InGaZnO4 quenched into the amorphous state at 270 K ps⁻¹, O atom (bonded to 1 In, 2 Ga and 1 Zn; 3.55 Å from the defect) at interstitial H (charge -1; as H on metal; nearest metals In at 1.8 Å, In at 2.8 Å, Zn at 3.1 Å, Ga at 3.1 Å and Zn at 3.3 Å) | r2SCAN (remark: such values missed their lab check; a learned potential made the glass; usually not the lowest form at this charge) | ¹⁷O C_Q -3.21 MHz | EFG asymmetry parameter η 0.61
amorphous mixed oxide of indium, gallium and zinc in the atomic proportions 1:3:2, O atom (bonded to 2 In and 1 Ga; 3.59 Å from the defect) at an O vacancy (charge 0; the missing O was bonded to 2 In and 1 Ga; nearest metals Ga at 1.6 Å, In at 1.7 Å, In at 2.2 Å, Zn at 2.7 Å and Ga at 2.7 Å) | r2SCAN (remark: such values missed their lab check; a learned potential made the glass) | ¹⁷O C_Q 5.42 MHz | EFG asymmetry parameter η 0.21
amorphous In-Ga-Zn oxide (In:Ga:Zn = 2:1:1), O atom (bonded to 1 In and 2 Ga at 1.85 to 2.24 Å), defect-free, quenched sample 6 | LAK on r²SCAN geometries (remark: such values missed their lab check; a learned potential made the glass) | ¹⁷O C_Q 5.13 MHz
amorphous mixed oxide of indium, gallium and zinc in the atomic proportions 2:1:3, O atom (bonded to 2 In and 2 Zn; 2.60 Å from the defect) at an O vacancy (charge +2; the missing O was bonded to 1 In, 1 Ga and 2 Zn; nearest metals Zn at 2.1 Å, Zn at 2.1 Å, In at 2.4 Å, Ga at 2.6 Å and In at 3.0 Å) | HSE06 on r²SCAN geometries (remark: such values missed their lab check; a learned potential made the glass) | ¹⁷O C_Q 1.52 MHz